Crystal	Space group	Method	Net moment [μB per atom]
NbCoGe	Pnma	r2SCAN meta-GGA	0.0
Cs2CuF6Na	#225	r2SCAN meta-GGA	0.0
Eu3F4S2	#139	r2SCAN meta-GGA	2.1
HfSiTi	#129	r2SCAN meta-GGA	0.0
Br8Co2CsTl	#2	r²SCAN+U+rVV10	0.0
FeZr5	#12	r2SCAN meta-GGA	0.0
Cu2Fe3O24P6Te	#1	r²SCAN+U	0.1
CoLi2O4Tl	#121	r²SCAN+U	0.5
Mg5Sc7	#8	r2SCAN meta-GGA	0.0
Cs3La3S8U	#166	r²SCAN+rVV10	0.1
Ca2Fe4O12SbY	#2	r²SCAN+U	0.5
Ce2In	#194	r2SCAN meta-GGA	1.0